monoclinic In₃YSb₂S₆ (Cm)
functional: HSE
heat of formation: -0.68 eV per atom